Q: What does rev-vdW-DF2 give for Ta in place of one Ni atom in the top plane of the ferromagnetic Ni(100) surface?
A: The h_Ta above the clean-surface top atomic plane is 0.15 Å, the Ta off-centering distance is 0.15 Å, the minimum Ta–Ni interatomic distance is 2.48 Å, the AIM atomic charge q_Ta is 1.07 e, the slab magnetic moment change is -4.5 μ_B and the maximum host-atom displacement is 0.03 Å.